Simulation summary

crystal  space group  case  observed  method  remark  result
RuGa2  Fddd  substitutional Co on the Ru site (Co_{Ru}), substituted fraction x = 1/16  -  r²SCAN  -  total spin moment ms of the cell 1 μ_B; largest on-site spin moment 0.926 μ_B
In3P2As  C2  (100) surface plane, 12.6 Å thick film  -  HSE06  -  E_vac − E_VBM 5.48 eV
Hf2MoPd  Fm-3m  (110) surface plane, 11.5 Å thick film  -  PBEsol  -  specific surface energy 2.27 J/m^2
ScIrSn  P-62m  -  -  r²SCAN  -  calculated Eg 0.00 eV
Sr2Zr3O8  C2/m  -  -  BEEF-vdW  -  CBM effective mass 1.35 mₑ
cinnabar-type mercury telluride  -  substitutional Ca on the Hg site (Ca_{Hg}), substituted fraction x = 1/12  -  PBEsol+D3  doubtful: it includes the strain energy of another functional's geometry  energy of substitution -2.87 eV
modified spinel zinc silicate  -  substitutional Se on the Si site (Se_{Si}), substituted fraction x = 1/4  undoped Zn2SiO4 (willemite, R-3): band gap = 5.4 eV  DD-RSH-CAM  -  calculated largest energy gap near the Fermi level 5.217 eV; calculated HOMO-LUMO gap 5.217 eV
cadmium sulphide  R3m  (11-20) surface plane, 10.3 Å thick film  -  LDA  doubtful: it includes the strain energy of another functional's geometry  specific surface energy 0.49 J/m^2
SrNi4In2  I4/mcm  -  -  r²SCAN  -  cell length a 7.889 Å; unit-cell edge length c 7.815 Å; calculated density 7.538 g/cm3; mean NN distance 2.577 Å; shortest nearest-neighbor distance 2.402 Å
TaVWSi6  Fmm2  -  -  PBEsol  without LO-TO splitting  highest optical phonon frequency at Γ 417 cm-1
Cu2HgSiS3Te  Cm  Ga substituting for Si, 1 in 4  -  r²SCAN  -  energy of substitution -0.16 eV
ZrNi3Ge2Si2  Pm  -  -  r2SCAN+SOC  -  electronic density of states near the Fermi level (within about 0.4 eV) 0.383 states/eV per atom
Ta2W3S9Se  R3m  neutral W vacancy (V_{W}) (site 1 of 3), calculated in a cell of 45 atoms  -  BEEF-vdW  -  electronic density of states near the Fermi level (within about 0.4 eV) 0.383 states/eV per atom
AuCu2Zn  I-4m2  -  -  r²SCAN  -  calculated Eg 0.00 eV
bcc gold  -  -  -  TM  doubtful  electronic density of states near the Fermi level (within about 0.4 eV) 0.302 states/eV per atom
W2S5O  I4/mmm  -  -  HSE06  -  calculated Eg 0.00 eV
MgAs2O6  P-31m  -  -  HSE06  -  calculated largest energy gap near the Fermi level 5.215 eV; calculated HOMO-LUMO gap 5.215 eV
chalcopyrite CuGaSe2  I-42d  Mo substituting for Ga, 1 in 8  -  PBEsol+DMFT  -  maximum long-time d-shell magnetic moment in the paramagnetic phase 1.060 μ_B; instantaneous d-shell moment (maximum over sites) 1.821 μ_B
P4Se3S3  P21  -  -  HSE06+D3  -  volume per atom 25.5 Å^3/atom
La2In  Pnma  (001) surface plane, 9.8 Å thick film  -  r²SCAN  doubtful: it includes the strain energy of another functional's geometry  specific surface energy 0.94 J/m^2
Ti2PdCu2  P4/nmm  -  -  r2SCAN+SOC  -  electronic density of states near the Fermi level (within about 0.2 eV) 0.455 states/eV per atom
FrLuSe2  -  (11-20) film, about 8 Å thick (on the ordered crystal's own axes), with Rb for the outermost Fr  -  HSEsol  -  E_vac − E_VBM 4.91 eV
KTlS  P21/m  (100) surface, 5.6 Å film  -  r²SCAN  -  specific surface energy 0.20 J/m^2
ZrTa2N4  Cmcm  neutral antisite Ta on the Zr sublattice (Ta_{Zr}), 42 atoms per supercell, pure elements as reference  -  r²SCAN  -  formation enthalpy 1.86 eV